aqueous conversion of [NbO(O2)2(H2O)2]⁻ (roughly pentagonal bipyramidal, singlet, ligand bound by 4 O) to [Nb(O2)2(OH)2(H2O)]⁻ (pentagonal bipyramidal, singlet, ligand bound by 4 O), balanced by liquid water; ligand, in any protonation state: peroxide by r2SCAN-D4/SMD//B3LYP-D4 with no outer waters (remark: not checked against measurements) → standard Gibbs free energy change at 25 °C -13.5 kJ mol⁻¹
aqueous conversion of [Ga(NO3)(OH)(H2O)4]⁺ (octahedral, singlet, ligand bound by 1 O) to [Ga(NO3)(OH)(H2O)3]⁺ (octahedral, singlet, ligand bound by 2 O), balanced by liquid water; ligand, in any protonation state: nitrate by ωB97M-V/SMD//B3LYP-D4 with no outer waters (remark: not checked against measurements) → standard Gibbs free energy change at 25 °C 1.4 kJ mol⁻¹
aqueous conversion of [Ni(C6H5O7)(OH)(H2O)2]²⁻ (octahedral, triplet, ligand bound by 1 alcohol OH and 2 carboxyl O, protonated at coordinated alcohol O) to [Ni(C6H5O7)(OH)(H2O)3]²⁻ (octahedral, triplet, ligand bound by 1 alcohol OH and 1 carboxyl O, protonated at coordinated alcohol O), balanced by liquid water; ligand, in any protonation state: citrate by PBE0-D3(BJ)/SMD//B3LYP-D4 with no outer waters (remark: not checked against measurements) → standard Gibbs free energy change at 25 °C 29.6 kJ mol⁻¹
aqueous conversion of [Ti(C2H5NO2)(OH)3(H2O)2]⁺ (distorted octahedral, singlet, ligand bound by 1 carboxyl O, protonated at amine N) to [TiO(C2H5NO2)(OH)(H2O)2]⁺ (square pyramidal, singlet, ligand bound by 1 carboxyl O, protonated at amine N), balanced by liquid water; ligand, in any protonation state: glycinate by LC-ωPBE-D3(BJ)/SMD//B3LYP-D4 with no outer waters (remark: not checked against measurements) → standard Gibbs free energy change at 25 °C -1.1 kJ mol⁻¹
conversion of singlet distorted octahedral [HfF(OH)$_{3}$(H$_{2}$O)$_{2}$] to singlet trigonal bipyramidal [HfF(OH)$_{3}$(H$_{2}$O)] in aqueous solution, balanced by liquid water by r2SCAN-D4/SMD//B3LYP-D4 with no outer waters (remark: not checked against measurements) → standard Gibbs free energy change at 25 °C 18.2 kJ mol⁻¹
aqueous conversion of [InCl3(H2O)3] (distorted octahedral, singlet) to [InCl3(H2O)] (tetrahedral, singlet), balanced by liquid water by r2SCAN-D4/SMD//B3LYP-D4 with no outer waters (remark: not checked against measurements) → standard Gibbs free energy change at 25 °C 18.8 kJ mol⁻¹
the aqueous conversion of [VO2(C4H4O6)(H2O)]⁻ (distorted trigonal bipyramidal, singlet, ligand bound by 1 alcohol O and 1 carboxyl O, protonated at alcohol O and carboxyl O) to [VO(C4H3O6)(OH)(H2O)]⁻ (octahedral, singlet, ligand bound by 1 alcohol O and 2 carboxyl O, protonated at alcohol O), balanced by liquid water; ligand, in any protonation state: L-tartrate by PBE0-D3(BJ)/SMD//B3LYP-D4 with no outer waters (remark: not checked against measurements) → standard Gibbs free energy change at 25 °C 12.6 kJ mol⁻¹
the aqueous conversion of [TiO(C2F3O2)(OH)(H2O)3] (distorted octahedral, singlet, ligand bound by 1 carboxyl O) to [TiO(C2F3O2)(OH)(H2O)2] (square pyramidal, singlet, ligand bound by 1 carboxyl O), balanced by liquid water; ligand, in any protonation state: trifluoroacetate by r2SCAN-D4/SMD//B3LYP-D4 with no outer waters (remark: not checked against measurements) → standard Gibbs free energy change at 25 °C 4.6 kJ mol⁻¹
aqueous conversion of [Ni(C4H4O6)(H2O)5] (octahedral, triplet, ligand bound by 1 carboxyl O, protonated at alcohol O ×2) to [Ni(C4H4O6)(H2O)3] (octahedral, triplet, ligand bound by 1 alcohol OH and 2 carboxyl O, protonated at alcohol O and coordinated alcohol O), balanced by liquid water; ligand, in any protonation state: L-tartrate by LC-ωPBE-D3(BJ)/SMD//B3LYP-D4 with no outer waters (remark: not checked against measurements) → standard Gibbs free energy change at 25 °C -16.8 kJ mol⁻¹
aqueous conversion of [SnF(H2O)3]⁺ (distorted seesaw, singlet) to [SnF(H2O)4]⁺ (square pyramidal, singlet), balanced by liquid water by ωB97M-V/SMD//B3LYP-D4 with no outer waters (remark: not checked against measurements) → standard Gibbs free energy change at 25 °C 9.2 kJ mol⁻¹
aqueous conversion of [Bi(H2O)8]³⁺ (square antiprismatic, singlet) to [Bi(H2O)9]³⁺ (tricapped trigonal prismatic, singlet), balanced by liquid water by ωB97M-V/SMD//B3LYP-D4 with no outer waters (remark: not checked against measurements) → standard Gibbs free energy change at 25 °C 1.1 kJ mol⁻¹
the aqueous conversion of [LaF3(OH)(H2O)3]⁻ (distorted capped trigonal prismatic, singlet) to [LaF3(OH)]⁻ (tetrahedral, singlet), balanced by liquid water by PBE0-D3(BJ)/SMD//B3LYP-D4 with no outer waters (remark: not checked against measurements) → standard Gibbs free energy change at 25 °C -21.0 kJ mol⁻¹
aqueous conversion of [Fe(C6H4O2)(OH)(H2O)3] (distorted octahedral, sextet, ligand bound by 2 phenolic O) to [Fe(C6H5O2)(OH)2(H2O)2] (octahedral, sextet, ligand bound by 1 phenolic O and 1 phenolic OH, protonated at coordinated phenolic O), balanced by liquid water; ligand, in any protonation state: catecholate by LC-ωPBE-D3(BJ)/SMD//B3LYP-D4 with no outer waters (remark: not checked against measurements) → standard Gibbs free energy change at 25 °C 14.6 kJ mol⁻¹
conversion of singlet distorted octahedral [Ti(OH)$_{4}$(H$_{2}$O)$_{2}$] to singlet trigonal bipyramidal [Ti(OH)$_{4}$(H$_{2}$O)] in aqueous solution, balanced by liquid water by ωB97M-V/SMD//B3LYP-D4 with no outer waters (remark: not checked against measurements) → standard Gibbs free energy change at 25 °C -15.1 kJ mol⁻¹
aqueous conversion of [CoF3(OH)(H2O)2]⁻ (octahedral, singlet) to [CoF3(OH)]⁻ (tetrahedral, quintet), balanced by liquid water by r2SCAN-D4/SMD//B3LYP-D4 with no outer waters (remark: not checked against measurements; a species may have a lower form) → standard Gibbs free energy change at 25 °C -28.3 kJ mol⁻¹
the aqueous conversion of [Ta(H2NSO3)(OH)4(H2O)] (distorted octahedral, singlet, ligand bound by 1 sulfuryl O) to [Ta(H2NSO3)(OH)4] (octahedral, singlet, ligand bound by 1 amide N and 1 sulfuryl O), balanced by liquid water; ligand, in any protonation state: sulfamate by ωB97M-V/SMD//B3LYP-D4 with no outer waters (remark: not checked against measurements) → standard Gibbs free energy change at 25 °C 17.2 kJ mol⁻¹
aqueous conversion of [Cd(H2O2)(OH)2(H2O)2] (distorted square pyramidal, singlet, ligand bound by 1 OH, protonated at O and coordinated O) to [Cd(HO2)(OH)(H2O)3] (square pyramidal, singlet, ligand bound by 1 O, protonated at O), balanced by liquid water; ligand, in any protonation state: peroxide by r2SCAN-D4/SMD//B3LYP-D4 with no outer waters (remark: not checked against measurements) → standard Gibbs free energy change at 25 °C -1.4 kJ mol⁻¹
aqueous conversion of [Sn(NH3)(OH)(H2O)3]⁺ (roughly square pyramidal, singlet) to [Sn(NH3)(OH)(H2O)]⁺ (trigonal pyramidal, singlet), balanced by liquid water by PBE0-D3(BJ)/SMD//B3LYP-D4 with no outer waters (remark: not checked against measurements) → standard Gibbs free energy change at 25 °C -12.9 kJ mol⁻¹
the aqueous conversion of [Ta(C2H3O2)2(OH)3] (distorted pentagonal bipyramidal, singlet, ligand bound by 4 carboxyl O) to [Ta(C2H3O2)(C2H4O2)(OH)4] (octahedral, singlet, ligand bound by 2 carboxyl O, protonated at carboxyl O), balanced by liquid water; ligand, in any protonation state: acetate by PBE0-D3(BJ)/SMD//B3LYP-D4 with no outer waters (remark: not checked against measurements) → standard Gibbs free energy change at 25 °C 8.6 kJ mol⁻¹
the aqueous conversion of [ZrCl(OH)2(H2O)3]⁺ (distorted octahedral, singlet) to [ZrCl(OH)2(H2O)4]⁺ (capped octahedral, singlet), balanced by liquid water by LC-ωPBE-D3(BJ)/SMD//B3LYP-D4 with no outer waters (remark: not checked against measurements) → standard Gibbs free energy change at 25 °C 28.4 kJ mol⁻¹
aqueous conversion of [Bi(H2PO4)(OH)(H2O)4]⁺ (pentagonal pyramidal, singlet, ligand bound by 1 phosphoryl O, protonated at phosphoryl O ×2) to [Bi(HPO4)(H2O)4]⁺ (octahedral, singlet, ligand bound by 2 phosphoryl O, protonated at phosphoryl O), balanced by liquid water; ligand, in any protonation state: phosphate by ωB97M-V/SMD//B3LYP-D4 with no outer waters (remark: not checked against measurements) → standard Gibbs free energy change at 25 °C 11.1 kJ mol⁻¹
aqueous conversion of [RuF3(OH)3]²⁻ (octahedral, triplet) to [RuF3(OH)3]²⁻ (octahedral, singlet) by r2SCAN-D4/SMD//B3LYP-D4 with no outer waters (remark: not checked against measurements) → standard Gibbs free energy change at 25 °C 74.3 kJ mol⁻¹
aqueous conversion of [Cu(CH3S)(H2O)4]⁺ (square pyramidal, doublet, ligand bound by 1 thiol S) to [Cu(CH3S)(H2O)5]⁺ (octahedral, doublet, ligand bound by 1 thiol S), balanced by liquid water; ligand, in any protonation state: methanethiolate by r2SCAN-D4/SMD//B3LYP-D4 with no outer waters (remark: not checked against measurements) → standard Gibbs free energy change at 25 °C 4.9 kJ mol⁻¹
the aqueous conversion of [VOF(H2O)4]⁺ (distorted octahedral, doublet) to [VOF(H2O)3]⁺ (square pyramidal, doublet), balanced by liquid water by PBE0-D3(BJ)/SMD//B3LYP-D4 with no outer waters (remark: not checked against measurements) → standard Gibbs free energy change at 25 °C 4.7 kJ mol⁻¹
aqueous conversion of [Bi(NH3)(OH)(H2O)5]²⁺ (distorted pentagonal bipyramidal, singlet) to [Bi(NH3)(OH)(H2O)4]²⁺ (pentagonal pyramidal, singlet), balanced by liquid water by r2SCAN-D4/SMD//B3LYP-D4 with no outer waters (remark: not checked against measurements) → standard Gibbs free energy change at 25 °C -5.5 kJ mol⁻¹
aqueous conversion of [Ti(OH)4(H2O)]⁻ (trigonal bipyramidal, doublet) to [Ti(OH)4]⁻ (tetrahedral, doublet), balanced by liquid water by r2SCAN-D4/SMD//B3LYP-D4 with no outer waters (remark: not checked against measurements) → standard Gibbs free energy change at 25 °C 3.1 kJ mol⁻¹
aqueous conversion of [Zr(HPO4)(OH)3(H2O)2]⁻ (distorted octahedral, singlet, ligand bound by 1 phosphoryl O, protonated at phosphoryl O) to [Zr(H2PO4)(OH)4(H2O)]⁻ (octahedral, singlet, ligand bound by 1 phosphoryl O, protonated at phosphoryl O ×2), balanced by liquid water; ligand, in any protonation state: phosphate by PBE0-D3(BJ)/SMD//B3LYP-D4 with no outer waters (remark: not checked against measurements) → standard Gibbs free energy change at 25 °C 10.6 kJ mol⁻¹
aqueous conversion of [Ta(H2PO4)2(OH)3(H2O)] (octahedral, singlet, ligand bound by 2 phosphoryl O, protonated at phosphoryl O ×4) to [Ta(H2PO4)2(OH)3] (octahedral, singlet, ligand bound by 3 phosphoryl O, protonated at phosphoryl O ×4), balanced by liquid water; ligand, in any protonation state: phosphate by r2SCAN-D4/SMD//B3LYP-D4 with no outer waters (remark: not checked against measurements) → standard Gibbs free energy change at 25 °C 25.7 kJ mol⁻¹
aqueous conversion of C7H5NO4 (singlet, protonated at carboxyl O ×2) to C7H5NO4 (singlet, protonated at carboxyl O and ring N), ligand, in any protonation state: dipicolinate by ωB97M-V/SMD//B3LYP-D4 with 12 explicit outer waters and a learned potential's vibrations (remark: not checked against measurements; unsure by about 10 kJ/mol) → standard Gibbs free energy change at 25 °C 3.0 kJ mol⁻¹
aqueous conversion of [Ta(C4H4O6)(OH)3(H2O)] (distorted octahedral, singlet, ligand bound by 1 alcohol O and 1 carboxyl O, protonated at alcohol O and carboxyl O) to [Ta(C4H4O6)(OH)3(H2O)2] (pentagonal bipyramidal, singlet, ligand bound by 1 alcohol O and 1 carboxyl O, protonated at alcohol O and carboxyl O), balanced by liquid water; ligand, in any protonation state: L-tartrate by ωB97M-V/SMD//B3LYP-D4 with no outer waters (remark: not checked against measurements) → standard Gibbs free energy change at 25 °C 31.5 kJ mol⁻¹
the aqueous conversion of [Cu(H2PO4)(H2O)3] (roughly tetrahedral, singlet, ligand bound by 1 phosphoryl O, protonated at phosphoryl O ×2) to [Cu(H2PO4)(H2O)2] (T-shaped, singlet, ligand bound by 1 phosphoryl O, protonated at phosphoryl O ×2), balanced by liquid water; ligand, in any protonation state: phosphate by ωB97M-V/SMD//B3LYP-D4 with no outer waters (remark: not checked against measurements) → standard Gibbs free energy change at 25 °C -12.8 kJ mol⁻¹
aqueous conversion of [Ag(NO3)(H2O)3] (distorted tetrahedral, singlet, ligand bound by 1 O) to [Ag(NO3)(H2O)] (linear, singlet, ligand bound by 1 O), balanced by liquid water; ligand, in any protonation state: nitrate by LC-ωPBE-D3(BJ)/SMD//B3LYP-D4 with no outer waters (remark: not checked against measurements) → standard Gibbs free energy change at 25 °C -12.3 kJ mol⁻¹